Calculated properties

Q: What does HSE06 give for a freestanding sheet of plumboselite (O<sub>5</sub>Pb<sub>3</sub>Se) (1L)?
A: The calculated band gap is 4.11 eV.

Q: What does PBEsol give for In8N4P2SbAs [Cm]?
A: The D<sub>calc</sub> is 6.046 g/cm³, the average nearest-neighbor distance ⟨d<sub>NN</sub>⟩ is 2.317 Å, the a-axis length is 26.47 Å, the cell length b is 3.837 Å, the c-axis lattice parameter is 6.695 Å and the interaxial angle β in the conventional cell is 94.99 deg.

Q: What does PBEsol give for an In<sub>P</sub><sup>0</sup> center (site 1 of 3) in tetragonal Ga<sub>5</sub>InP<sub>6</sub> [P-4m2, No. 115] (24 atoms/cell) (remark: doubtful)?
A: The total spin magnetic moment of the cell is 0.329 μB and the largest on-site spin moment is 0.060 μB.

Task: estimate the r²SCAN+SOC result for a Pt<sub>Ir</sub> center in monoclinic IrLaSr [P2<sub>1</sub>/m, No. 11] (1 out of 8).
Answer: mean density of states in a window of roughly ±0.4 eV centred on E<sub>F</sub> 0.568 states/eV per atom